Relaxed structures from a DFT study of the ligand transfer O* + PF5 → O-PF4* + F*, which hands F to a top Mg atom (originally bonded to 5 O) on bare MgO(100)

They can include metastable forms and reference structures, such as a clean host or a free molecule. Learned potentials proposed many of the starting structures, and made any amorphous part.

A slab (F5Mg48O48P), relaxed in r2SCAN+rVV10 with the first 32 atoms held:
102
Lattice="11.8655 0 0 0 11.8655 0 0 0 20" pbc="T T F"
O 1.464 1.476 6
O 4.431 1.476 6
O 7.397 1.476 6
O 10.364 1.476 6
Mg 2.948 2.96 6.04
Mg 5.915 2.96 6.04
Mg 8.881 2.96 6.04
Mg 11.847 2.96 6.04
O 1.464 4.442 6
O 4.431 4.442 6
O 7.397 4.442 6
O 10.364 4.442 6
Mg 2.948 5.926 6.04
Mg 5.915 5.926 6.04
Mg 8.881 5.926 6.04
Mg 11.847 5.926 6.04
O 1.464 7.408 6
O 4.431 7.408 6
O 7.397 7.408 6
O 10.364 7.408 6
Mg 2.948 8.892 6.04
Mg 5.915 8.892 6.04
Mg 8.881 8.892 6.04
Mg 11.847 8.892 6.04
O 1.464 10.375 6
O 4.431 10.375 6
O 7.397 10.375 6
O 10.364 10.375 6
Mg 2.948 11.859 6.04
Mg 5.915 11.859 6.04
Mg 8.881 11.859 6.04
Mg 11.847 11.859 6.04
Mg 7.397 1.476 8.045
Mg 1.465 1.476 8.112
Mg 4.433 1.476 8.141
Mg 10.362 1.476 8.141
O 2.949 2.963 8.113
O 11.846 2.963 8.113
Mg 1.465 4.446 8.117
Mg 4.425 4.448 8.12
Mg 7.397 4.441 8.141
Mg 10.37 4.449 8.12
O 2.945 5.928 8.113
O 5.911 5.924 8.113
O 8.884 5.924 8.113
O 11.85 5.928 8.113
Mg 1.465 7.409 8.115
Mg 4.428 7.409 8.117
Mg 7.397 7.409 8.113
Mg 10.367 7.409 8.117
O 2.946 8.889 8.113
O 5.911 8.893 8.113
O 8.884 8.893 8.112
O 11.85 8.889 8.113
Mg 1.465 10.372 8.117
Mg 4.425 10.369 8.12
Mg 7.397 10.377 8.141
Mg 10.37 10.369 8.12
O 2.949 11.855 8.112
O 11.846 11.855 8.113
O 5.937 0.015 8.16
O 8.858 0.015 8.16
O 5.937 2.937 8.16
O 8.858 2.937 8.16
O 1.465 1.476 10.226
O 4.419 1.476 10.208
O 10.376 1.476 10.207
Mg 2.933 2.958 10.197
Mg 11.862 2.957 10.197
O 1.465 4.442 10.23
O 4.405 4.469 10.226
O 7.397 4.454 10.208
O 10.39 4.469 10.226
Mg 2.943 5.931 10.2
Mg 5.916 5.941 10.197
Mg 8.879 5.941 10.197
Mg 11.852 5.931 10.2
O 1.465 7.409 10.234
O 4.432 7.409 10.23
O 7.398 7.409 10.226
O 10.363 7.409 10.23
Mg 2.943 8.887 10.2
Mg 5.916 8.877 10.197
Mg 8.879 8.876 10.197
Mg 11.852 8.887 10.2
O 4.405 10.349 10.226
O 10.39 10.349 10.226
O 1.465 10.376 10.23
O 7.398 10.363 10.208
Mg 2.933 11.86 10.197
Mg 11.862 11.86 10.197
Mg 5.825 3.05 10.284
Mg 8.971 3.05 10.285
Mg 5.824 11.768 10.284
Mg 8.971 11.768 10.284
O 7.397 1.476 10.629
F 6.228 0.307 12.298
F 8.566 0.306 12.299
P 7.397 1.476 12.28
F 6.228 2.645 12.299
F 8.567 2.645 12.299
F 7.397 1.475 13.856

A slab (F5Mg48O48P), relaxed in r2SCAN+rVV10 with the first 32 atoms held:
102
Lattice="11.8655 0 0 0 11.8655 0 0 0 20" pbc="T T F"
O 1.464 1.476 6
O 4.431 1.476 6
O 7.397 1.476 6
O 10.364 1.476 6
Mg 2.948 2.96 6.04
Mg 5.915 2.96 6.04
Mg 8.881 2.96 6.04
Mg 11.847 2.96 6.04
O 1.464 4.442 6
O 4.431 4.442 6
O 7.397 4.442 6
O 10.364 4.442 6
Mg 2.948 5.926 6.04
Mg 5.915 5.926 6.04
Mg 8.881 5.926 6.04
Mg 11.847 5.926 6.04
O 1.464 7.408 6
O 4.431 7.408 6
O 7.397 7.408 6
O 10.364 7.408 6
Mg 2.948 8.892 6.04
Mg 5.915 8.892 6.04
Mg 8.881 8.892 6.04
Mg 11.847 8.892 6.04
O 1.464 10.375 6
O 4.431 10.375 6
O 7.397 10.375 6
O 10.364 10.375 6
Mg 2.948 11.859 6.04
Mg 5.915 11.859 6.04
Mg 8.881 11.859 6.04
Mg 11.847 11.859 6.04
Mg 1.465 1.476 8.045
Mg 4.429 1.476 8.141
Mg 7.397 1.476 8.112
Mg 10.366 1.476 8.141
O 5.913 2.963 8.113
O 8.882 2.963 8.113
Mg 1.465 4.44 8.141
Mg 4.437 4.448 8.12
Mg 7.397 4.446 8.117
Mg 10.358 4.448 8.12
O 2.952 5.924 8.113
O 5.917 5.928 8.113
O 8.878 5.928 8.113
O 11.844 5.924 8.113
Mg 1.465 7.409 8.112
Mg 4.435 7.409 8.117
Mg 7.398 7.409 8.115
Mg 10.361 7.409 8.117
O 2.952 8.893 8.113
O 5.917 8.889 8.113
O 8.878 8.889 8.113
O 11.843 8.893 8.113
Mg 1.465 10.377 8.141
Mg 4.437 10.369 8.12
Mg 7.397 10.372 8.117
Mg 10.358 10.369 8.12
O 5.913 11.855 8.113
O 8.882 11.855 8.113
O 0.004 0.015 8.16
O 2.925 0.015 8.16
O 0.004 2.937 8.16
O 2.925 2.937 8.16
O 4.443 1.476 10.208
O 7.398 1.476 10.226
O 10.352 1.476 10.208
Mg 5.929 2.958 10.197
Mg 8.865 2.958 10.197
O 7.397 4.442 10.23
O 1.465 4.454 10.208
O 4.457 4.469 10.226
O 10.338 4.468 10.226
Mg 2.947 5.941 10.197
Mg 5.919 5.931 10.2
Mg 8.876 5.93 10.2
Mg 11.849 5.941 10.197
O 1.465 7.409 10.226
O 4.431 7.409 10.23
O 7.398 7.409 10.234
O 10.364 7.409 10.23
Mg 2.946 8.877 10.197
Mg 5.919 8.887 10.2
Mg 8.876 8.887 10.2
Mg 11.848 8.877 10.197
O 4.457 10.349 10.226
O 10.338 10.349 10.226
O 1.465 10.363 10.207
O 7.397 10.376 10.23
Mg 5.93 11.86 10.197
Mg 8.866 11.86 10.197
Mg 3.038 3.05 10.284
Mg 11.757 3.049 10.285
Mg 3.039 11.768 10.285
Mg 11.757 11.768 10.285
O 1.465 1.476 10.629
F 0.296 0.306 12.299
F 2.634 0.307 12.299
P 1.465 1.476 12.28
F 0.296 2.645 12.299
F 2.634 2.645 12.299
F 1.465 1.475 13.856

A slab (F5Mg48O48P), relaxed in r2SCAN+rVV10 with the first 32 atoms held:
102
Lattice="11.8655 0 0 0 11.8655 0 0 0 20" pbc="T T F"
O 1.464 1.476 6
O 4.431 1.476 6
O 7.397 1.476 6
O 10.364 1.476 6
Mg 2.948 2.96 6.04
Mg 5.915 2.96 6.04
Mg 8.881 2.96 6.04
Mg 11.847 2.96 6.04
O 1.464 4.442 6
O 4.431 4.442 6
O 7.397 4.442 6
O 10.364 4.442 6
Mg 2.948 5.926 6.04
Mg 5.915 5.926 6.04
Mg 8.881 5.926 6.04
Mg 11.847 5.926 6.04
O 1.464 7.408 6
O 4.431 7.408 6
O 7.397 7.408 6
O 10.364 7.408 6
Mg 2.948 8.892 6.04
Mg 5.915 8.892 6.04
Mg 8.881 8.892 6.04
Mg 11.847 8.892 6.04
O 1.464 10.375 6
O 4.431 10.375 6
O 7.397 10.375 6
O 10.364 10.375 6
Mg 2.948 11.859 6.04
Mg 5.915 11.859 6.04
Mg 8.881 11.859 6.04
Mg 11.847 11.859 6.04
O 5.91 0.003 8.131
Mg 1.477 1.479 8.146
Mg 4.415 1.479 8.059
Mg 7.397 1.476 8.121
Mg 10.368 1.476 8.117
O 2.963 2.948 8.149
O 5.909 2.948 8.132
O 8.872 2.957 8.122
O 11.841 2.962 8.116
Mg 1.467 4.438 8.128
Mg 4.418 4.435 8.135
Mg 10.368 4.445 8.119
Mg 7.405 4.453 8.109
O 2.95 5.925 8.121
O 5.917 5.924 8.118
O 8.881 5.927 8.115
O 11.844 5.928 8.114
Mg 1.462 7.408 8.12
Mg 4.43 7.408 8.116
Mg 7.399 7.408 8.118
Mg 10.367 7.409 8.116
O 2.95 8.893 8.12
O 5.916 8.894 8.118
O 8.881 8.891 8.116
O 11.844 8.89 8.115
Mg 1.463 10.378 8.125
Mg 4.421 10.38 8.132
Mg 7.406 10.364 8.108
Mg 10.368 10.373 8.12
O 8.873 11.86 8.123
O 11.842 11.855 8.117
O 2.964 0.002 8.151
F 4.512 1.465 10.148
O 1.452 1.472 10.199
O 10.346 1.477 10.234
Mg 5.981 3.045 10.195
Mg 8.895 2.965 10.203
Mg 11.836 2.96 10.2
O 4.452 4.427 10.223
O 10.358 4.443 10.232
O 1.436 4.474 10.223
O 7.415 4.457 10.232
Mg 2.943 5.936 10.207
Mg 5.913 5.94 10.2
Mg 8.888 5.931 10.201
Mg 11.844 5.93 10.203
O 1.466 7.41 10.232
O 4.432 7.41 10.234
O 7.398 7.409 10.234
O 10.362 7.409 10.234
Mg 2.943 8.881 10.204
Mg 5.915 8.877 10.199
Mg 8.888 8.886 10.201
Mg 11.845 8.887 10.203
O 1.441 10.346 10.227
O 4.449 10.395 10.226
O 7.415 10.361 10.232
O 10.36 10.375 10.234
Mg 5.984 11.774 10.191
Mg 8.896 11.853 10.204
Mg 11.837 11.86 10.209
O 7.35 1.476 10.255
Mg 2.858 11.783 10.337
Mg 2.858 3.044 10.393
F 3.181 0.282 12.281
O 3.119 2.658 12.34
F 1.261 0.924 13.222
P 2.653 1.634 13.31
F 3.625 0.996 14.339
F 2.075 2.597 14.442

A slab (F5Mg48O48P), relaxed in r2SCAN+rVV10 with the first 32 atoms held:
102
Lattice="11.8655 0 0 0 11.8655 0 0 0 20" pbc="T T F"
O 1.464 1.476 6
O 4.431 1.476 6
O 7.397 1.476 6
O 10.364 1.476 6
Mg 2.948 2.96 6.04
Mg 5.915 2.96 6.04
Mg 8.881 2.96 6.04
Mg 11.847 2.96 6.04
O 1.464 4.442 6
O 4.431 4.442 6
O 7.397 4.442 6
O 10.364 4.442 6
Mg 2.948 5.926 6.04
Mg 5.915 5.926 6.04
Mg 8.881 5.926 6.04
Mg 11.847 5.926 6.04
O 1.464 7.408 6
O 4.431 7.408 6
O 7.397 7.408 6
O 10.364 7.408 6
Mg 2.948 8.892 6.04
Mg 5.915 8.892 6.04
Mg 8.881 8.892 6.04
Mg 11.847 8.892 6.04
O 1.464 10.375 6
O 4.431 10.375 6
O 7.397 10.375 6
O 10.364 10.375 6
Mg 2.948 11.859 6.04
Mg 5.915 11.859 6.04
Mg 8.881 11.859 6.04
Mg 11.847 11.859 6.04
Mg 7.364 4.418 7.995
O 8.877 0.004 8.132
Mg 1.488 1.481 8.136
Mg 4.441 1.509 8.146
Mg 10.376 1.455 8.111
O 2.944 2.962 8.142
O 5.941 2.987 8.076
O 11.831 2.958 8.125
Mg 1.488 4.425 8.134
Mg 10.363 4.442 8.142
O 2.954 5.928 8.125
O 5.957 5.919 8.144
O 11.838 5.923 8.128
Mg 1.47 7.406 8.12
Mg 4.413 7.421 8.103
Mg 7.403 7.413 8.129
Mg 10.38 7.419 8.119
O 2.944 8.891 8.11
O 5.919 8.886 8.115
O 8.884 8.884 8.122
O 11.848 8.891 8.115
Mg 1.467 10.379 8.11
Mg 4.425 10.388 8.115
Mg 7.397 10.385 8.109
Mg 10.368 10.379 8.121
O 2.937 11.846 8.107
O 5.93 11.851 8.113
O 11.844 11.853 8.115
Mg 7.345 1.509 8.177
O 8.848 2.987 8.172
Mg 4.449 4.394 8.174
O 8.851 5.894 8.182
O 4.418 1.355 10.154
O 10.382 1.446 10.234
O 1.434 1.457 10.242
Mg 8.965 2.826 10.203
Mg 11.858 2.947 10.203
O 1.448 4.446 10.25
O 4.524 4.537 10.212
Mg 0.016 5.926 10.208
Mg 2.947 5.916 10.21
Mg 5.81 6.061 10.174
O 1.47 7.407 10.236
O 7.392 7.392 10.242
O 10.399 7.44 10.234
O 4.411 7.454 10.225
Mg 2.944 8.9 10.195
Mg 5.904 8.927 10.192
Mg 8.885 8.92 10.2
Mg 11.863 8.9 10.2
O 1.463 10.366 10.232
O 4.432 10.356 10.225
O 7.401 10.37 10.232
O 10.363 10.373 10.24
Mg 2.946 11.844 10.197
Mg 5.91 11.85 10.181
Mg 8.876 11.839 10.215
Mg 11.857 11.847 10.203
O 7.405 1.503 10.324
O 10.325 4.423 10.25
Mg 9.002 6.045 10.279
Mg 2.873 2.926 10.45
Mg 5.448 2.837 10.917
O 7.494 4.551 10.953
F 3.842 2.897 12.136
P 7.62 4.584 12.479
F 8.745 5.781 12.456
F 6.512 3.383 12.678
F 8.645 3.69 13.216
F 6.727 5.492 13.352

A slab (F5Mg48O48P), relaxed in r2SCAN+rVV10 with the first 32 atoms held:
102
Lattice="11.8655 0 0 0 11.8655 0 0 0 20" pbc="T T F"
O 1.464 1.476 6
O 4.431 1.476 6
O 7.397 1.476 6
O 10.364 1.476 6
Mg 2.948 2.96 6.04
Mg 5.915 2.96 6.04
Mg 8.881 2.96 6.04
Mg 11.847 2.96 6.04
O 1.464 4.442 6
O 4.431 4.442 6
O 7.397 4.442 6
O 10.364 4.442 6
Mg 2.948 5.926 6.04
Mg 5.915 5.926 6.04
Mg 8.881 5.926 6.04
Mg 11.847 5.926 6.04
O 1.464 7.408 6
O 4.431 7.408 6
O 7.397 7.408 6
O 10.364 7.408 6
Mg 2.948 8.892 6.04
Mg 5.915 8.892 6.04
Mg 8.881 8.892 6.04
Mg 11.847 8.892 6.04
O 1.464 10.375 6
O 4.431 10.375 6
O 7.397 10.375 6
O 10.364 10.375 6
Mg 2.948 11.859 6.04
Mg 5.915 11.859 6.04
Mg 8.881 11.859 6.04
Mg 11.847 11.859 6.04
Mg 7.397 1.476 8.045
Mg 1.465 1.476 8.112
Mg 4.433 1.476 8.141
Mg 10.362 1.476 8.141
O 2.949 2.963 8.113
O 11.846 2.963 8.113
Mg 1.465 4.446 8.117
Mg 4.425 4.448 8.12
Mg 7.398 4.441 8.141
Mg 10.37 4.448 8.12
O 2.945 5.928 8.113
O 5.911 5.924 8.113
O 8.884 5.924 8.113
O 11.85 5.928 8.113
Mg 1.465 7.409 8.115
Mg 4.428 7.409 8.117
Mg 7.397 7.409 8.112
Mg 10.367 7.409 8.117
O 2.945 8.889 8.113
O 5.911 8.893 8.113
O 8.884 8.893 8.112
O 11.85 8.889 8.113
Mg 1.465 10.372 8.117
Mg 4.425 10.369 8.12
Mg 7.397 10.377 8.141
Mg 10.37 10.369 8.12
O 2.949 11.855 8.113
O 11.846 11.855 8.113
O 5.937 0.015 8.16
O 8.858 0.015 8.16
O 5.937 2.937 8.16
O 8.858 2.937 8.16
O 1.465 1.476 10.226
O 4.419 1.476 10.207
O 10.376 1.476 10.208
Mg 2.933 2.958 10.197
Mg 11.862 2.957 10.197
O 1.465 4.442 10.23
O 4.405 4.469 10.226
O 7.397 4.454 10.208
O 10.39 4.469 10.226
Mg 2.943 5.931 10.2
Mg 5.916 5.941 10.197
Mg 8.879 5.941 10.197
Mg 11.852 5.931 10.2
O 1.465 7.409 10.234
O 4.432 7.409 10.23
O 7.398 7.409 10.226
O 10.363 7.409 10.23
Mg 2.943 8.887 10.2
Mg 5.916 8.877 10.197
Mg 8.879 8.876 10.197
Mg 11.852 8.887 10.2
O 4.405 10.349 10.226
O 10.39 10.349 10.226
O 1.465 10.376 10.23
O 7.398 10.363 10.207
Mg 2.933 11.86 10.197
Mg 11.862 11.86 10.197
Mg 5.824 3.05 10.284
Mg 8.971 3.05 10.285
Mg 5.824 11.768 10.284
Mg 8.971 11.768 10.284
O 7.397 1.476 10.629
F 6.228 0.307 12.299
F 8.567 0.307 12.298
P 7.398 1.476 12.28
F 6.228 2.645 12.299
F 8.567 2.645 12.299
F 7.398 1.476 13.856

A slab (F5Mg48O48P), relaxed in r2SCAN+rVV10 with the first 32 atoms held:
102
Lattice="11.8655 0 0 0 11.8655 0 0 0 20" pbc="T T F"
O 1.464 1.476 6
O 4.431 1.476 6
O 7.397 1.476 6
O 10.364 1.476 6
Mg 2.948 2.96 6.04
Mg 5.915 2.96 6.04
Mg 8.881 2.96 6.04
Mg 11.847 2.96 6.04
O 1.464 4.442 6
O 4.431 4.442 6
O 7.397 4.442 6
O 10.364 4.442 6
Mg 2.948 5.926 6.04
Mg 5.915 5.926 6.04
Mg 8.881 5.926 6.04
Mg 11.847 5.926 6.04
O 1.464 7.408 6
O 4.431 7.408 6
O 7.397 7.408 6
O 10.364 7.408 6
Mg 2.948 8.892 6.04
Mg 5.915 8.892 6.04
Mg 8.881 8.892 6.04
Mg 11.847 8.892 6.04
O 1.464 10.375 6
O 4.431 10.375 6
O 7.397 10.375 6
O 10.364 10.375 6
Mg 2.948 11.859 6.04
Mg 5.915 11.859 6.04
Mg 8.881 11.859 6.04
Mg 11.847 11.859 6.04
O 5.919 0.003 8.13
Mg 1.46 1.476 8.117
Mg 4.432 1.477 8.121
Mg 7.413 1.479 8.058
Mg 10.352 1.479 8.146
O 5.919 2.948 8.132
O 8.865 2.948 8.149
O 2.956 2.957 8.122
O 11.852 2.962 8.116
Mg 1.46 4.445 8.119
Mg 7.41 4.436 8.135
Mg 10.361 4.438 8.129
Mg 4.423 4.453 8.109
O 2.948 5.927 8.116
O 5.912 5.924 8.118
O 8.879 5.926 8.12
O 11.85 5.928 8.114
Mg 1.462 7.408 8.116
Mg 4.429 7.408 8.118
Mg 7.399 7.408 8.116
Mg 10.367 7.408 8.12
O 2.947 8.891 8.116
O 5.912 8.894 8.119
O 8.879 8.893 8.12
O 11.85 8.89 8.115
Mg 1.46 10.373 8.12
Mg 4.422 10.364 8.109
Mg 7.407 10.38 8.131
Mg 10.366 10.377 8.125
O 2.956 11.86 8.123
O 11.852 11.855 8.117
O 8.865 0.002 8.151
F 7.315 1.466 10.146
O 1.482 1.477 10.234
O 10.376 1.472 10.2
Mg 2.933 2.965 10.204
Mg 5.848 3.045 10.195
Mg 11.858 2.96 10.2
O 1.47 4.443 10.232
O 7.377 4.427 10.223
O 4.414 4.456 10.232
O 10.392 4.473 10.224
Mg 2.94 5.931 10.201
Mg 5.915 5.94 10.2
Mg 8.885 5.935 10.206
Mg 11.85 5.93 10.203
O 1.466 7.409 10.234
O 4.431 7.409 10.235
O 7.397 7.41 10.234
O 10.363 7.41 10.232
Mg 2.94 8.886 10.201
Mg 5.915 8.877 10.2
Mg 8.885 8.881 10.203
Mg 11.85 8.887 10.203
O 10.387 10.346 10.226
O 1.469 10.375 10.234
O 4.414 10.361 10.232
O 7.38 10.395 10.225
Mg 5.845 11.774 10.19
Mg 2.933 11.854 10.204
Mg 11.858 11.86 10.209
O 4.478 1.476 10.255
Mg 8.971 11.782 10.336
Mg 8.97 3.044 10.393
F 8.64 0.275 12.28
O 8.706 2.651 12.34
F 10.564 0.913 13.216
P 9.174 1.626 13.308
F 8.205 0.99 14.34
F 9.759 2.589 14.437

A slab (F5Mg48O48P), relaxed in r2SCAN+rVV10 with the first 32 atoms held:
102
Lattice="11.8655 0 0 0 11.8655 0 0 0 20" pbc="T T F"
O 1.464 1.476 6
O 4.431 1.476 6
O 7.397 1.476 6
O 10.364 1.476 6
Mg 2.948 2.96 6.04
Mg 5.915 2.96 6.04
Mg 8.881 2.96 6.04
Mg 11.847 2.96 6.04
O 1.464 4.442 6
O 4.431 4.442 6
O 7.397 4.442 6
O 10.364 4.442 6
Mg 2.948 5.926 6.04
Mg 5.915 5.926 6.04
Mg 8.881 5.926 6.04
Mg 11.847 5.926 6.04
O 1.464 7.408 6
O 4.431 7.408 6
O 7.397 7.408 6
O 10.364 7.408 6
Mg 2.948 8.892 6.04
Mg 5.915 8.892 6.04
Mg 8.881 8.892 6.04
Mg 11.847 8.892 6.04
O 1.464 10.375 6
O 4.431 10.375 6
O 7.397 10.375 6
O 10.364 10.375 6
Mg 2.948 11.859 6.04
Mg 5.915 11.859 6.04
Mg 8.881 11.859 6.04
Mg 11.847 11.859 6.04
Mg 7.374 4.409 7.995
O 8.883 -0.001 8.125
Mg 1.478 1.47 8.115
Mg 4.464 1.486 8.146
Mg 10.376 1.458 8.103
O 2.941 2.975 8.113
O 5.942 2.986 8.076
O 8.874 3.002 8.144
O 11.841 2.964 8.115
Mg 1.475 4.442 8.109
Mg 10.368 4.448 8.129
O 2.959 5.922 8.132
O 11.84 5.929 8.122
Mg 1.468 7.413 8.121
Mg 4.41 7.421 8.111
Mg 7.397 7.408 8.142
Mg 10.374 7.425 8.119
O 2.942 8.889 8.115
O 5.913 8.876 8.125
O 8.878 8.883 8.127
O 11.847 8.893 8.115
Mg 1.468 10.378 8.11
Mg 4.436 10.398 8.135
Mg 7.38 10.399 8.134
Mg 10.361 10.38 8.12
O 2.935 11.847 8.107
O 5.917 11.855 8.142
O 11.846 11.854 8.109
Mg 7.35 1.495 8.174
Mg 4.465 4.39 8.176
O 5.942 5.893 8.172
O 8.849 5.896 8.182
O 1.446 1.477 10.225
O 4.31 1.463 10.154
O 10.409 1.456 10.225
O 7.492 1.569 10.212
Mg 0.016 2.949 10.192
Mg 9.016 2.854 10.173
Mg 2.94 2.955 10.181
O 1.46 4.445 10.232
O 10.347 4.437 10.242
Mg 0.009 5.93 10.199
Mg 2.928 5.921 10.216
Mg 5.782 6.01 10.203
O 1.462 7.408 10.24
O 4.401 7.427 10.235
O 10.395 7.444 10.234
Mg 2.937 8.902 10.203
Mg 5.903 8.903 10.202
Mg 8.88 8.926 10.207
Mg 11.855 8.908 10.2
O 4.412 10.345 10.242
O 1.456 10.373 10.232
O 7.401 10.359 10.249
O 10.362 10.381 10.236
Mg 2.933 11.856 10.197
Mg 8.871 11.857 10.209
Mg 11.855 11.854 10.195
O 4.458 4.449 10.324
Mg 9 6.047 10.279
O 7.378 7.371 10.25
Mg 5.88 11.783 10.449
Mg 5.792 2.493 10.918
O 7.504 4.542 10.952
F 5.852 0.887 12.136
P 7.539 4.666 12.478
F 8.738 5.79 12.454
F 6.338 3.559 12.678
F 6.647 5.692 13.215
F 8.447 3.773 13.349
